Calculated properties

r²SCAN+rVV10 run on Ni (001)/S-terminated 211 MAX-type Ti2SC (0001) finished: work of separation (WoS) = 2.72 J/m², work of adhesion (capped at twice the metal surface energy) = 2.72 J/m², Young contact angle θY = 93.8 degrees, vertical distance across the interface = 1.65 Å
r²SCAN+rVV10 run on RuB2 (001) on top of AlNbO4 (20-1) finished: minimum distance across the interface d_min = 2.06 Å, dipole potential step across the interface = -0.266 eV
HSE06 with spin–orbit coupling run on Zn0.5625Cd0.4375Te/Zn0.0625Mg0.9375Te on Zn0.1875Cd0.8125Te(001) finished: conduction band offset Ec(Zn0.0625Mg0.9375Te) − Ec(Zn0.5625Cd0.4375Te) = 0.699 eV, valence band offset Ev(Zn0.5625Cd0.4375Te) − Ev(Zn0.0625Mg0.9375Te) = 0.758 eV, calculated Eg(Zn0.5625Cd0.4375Te) = 1.43 eV, calculated Eg(Zn0.0625Mg0.9375Te) = 2.88 eV
r²SCAN+rVV10 with HSE06 band edges run on Zr (0001)/rhombohedral oxyfluoride-type YOF (0001) finished: electron Schottky barrier = 1.85 eV
r²SCAN run on olivine-type Cd2GeO4 finished: net magnetization = 0.00 μB per atom
HSE06 with spin–orbit coupling run on GaAsSb (Sb content 93.75%)/AlAs, coherently strained to (110)-oriented In0.9625Ga0.0375P finished: conduction band offset Ec(AlAs) − Ec(GaAs0.0625Sb0.9375) = 0.0729 eV, valence band offset Ev(GaAs0.0625Sb0.9375) − Ev(AlAs) = 1.35 eV, calculated Eg(GaAs0.0625Sb0.9375) = 0.392 eV, calculated Eg(AlAs) = 1.82 eV
HSE06 with spin–orbit coupling run on In0.8125Ga0.1875As/AlAs0.6875Sb0.3125 on In0.375Ga0.625As(001) finished: conduction band offset Ec(AlAs0.6875Sb0.3125) − Ec(In0.8125Ga0.1875As) = 0.897 eV, valence band offset Ev(In0.8125Ga0.1875As) − Ev(AlAs0.6875Sb0.3125) = 0.263 eV, calculated Eg(In0.8125Ga0.1875As) = 0.438 eV, calculated Eg(AlAs0.6875Sb0.3125) = 1.60 eV
r²SCAN+rVV10 with HSE06 band edges run on P63/mmc Os(10-10) on Fd-3m Ge(100) (remark: this method failed a lab check: a barrier's change between two metals on one substrate) finished: electron Schottky barrier = 0.516 eV, hole Schottky barrier = 0.155 eV; vs expt.: Os on Ge: Schottky barrier for electrons = 0.4 eV (300 K, n-type)
r²SCAN+rVV10 run on Fm-3m CaF2(110) on Fm-3m AgCl(100), fit 4 finished: work of interfacial separation = 0.432 J/m², minimum distance across the interface d_min = 2.59 Å, dipole potential step across the interface = -0.758 eV
r²SCAN+rVV10 run on P63mc AlN(10-10) on I-42d SiO2(110) finished: minimum distance across the interface d_min = 1.71 Å
r²SCAN+rVV10 with HSE06 band edges run on P4/nmm TaMoN(001) on R3m MoS2(0001) (remark: this method failed a lab check: a barrier's change between two metals on one substrate) finished: electron Schottky barrier = 0.345 eV, hole Schottky barrier = 1.07 eV
r²SCAN run on tetragonal LaCo11Al2 [I-42m] finished: enthalpy of formation = -0.11 eV/atom
r²SCAN+rVV10 run on MgCl2 (0001) on top of Te (10-10) finished: work of interfacial separation = 0.163 J/m², minimum distance across the interface d_min = 3.54 Å, dipole potential step across the interface = -0.0426 eV
r²SCAN+rVV10 run on Fm-3m LiCl(100) on Pm-3m SrZrO3(100) finished: work of interfacial separation = 0.856 J/m², minimum distance across the interface d_min = 1.83 Å, dipole potential step across the interface = 2.17 eV
r²SCAN+rVV10 with HSE06 band edges run on TaB (010)/BeTe (110) (remark: this method failed a lab check: a barrier's change between two metals on one substrate) finished: electron Schottky barrier = 1.47 eV, hole Schottky barrier = 0.913 eV
r²SCAN+rVV10 run on Fm-3m Co2MnSi(110) on P42/mnm SnO2(100) (remark: this method failed a lab check: work of separation) finished: work of interfacial separation = 2.31 J/m²
r²SCAN run on Pd2Si on In2AsP(001) finished: interface energy = 0.751 J/m²
r²SCAN run on Mn3Co4Al [Im-3m] finished: D_calc = 7.79 g/cm^3, atomisation energy per atom = 4.26 eV/atom, density of states at the Fermi level = 0.511 per eV per atom
r²SCAN+rVV10 with HSE06 band edges run on Ag (111)/Sm2O2S (01-11), fit 2 (remark: this method failed a lab check: a barrier's change between two metals on one substrate; 4f levels left out) finished: electron Schottky barrier = 1.51 eV, hole Schottky barrier = 2.43 eV
r²SCAN run on CuBeAlSi2S7 [P61] finished: volume per atom = 21.4 Å^3/atom
r²SCAN run on cubic Ti6ZnAl [Fm-3m] finished: calculated energy band gap = 0.00 eV
r²SCAN+rVV10 run on SnS2 (0001) on top of Ca2AsI (0001) finished: work of interfacial separation = 0.119 J/m², minimum distance across the interface d_min = 3.55 Å, dipole potential step across the interface = 0.558 eV
r²SCAN+rVV10 run on BeO (10-10) on top of PbS (100) finished: work of interfacial separation = 0.776 J/m², minimum distance across the interface d_min = 2.43 Å, dipole potential step across the interface = 0.391 eV
r²SCAN run on Hf6CoSb2 [P-62m] finished: net magnetization = 0.00 μB per atom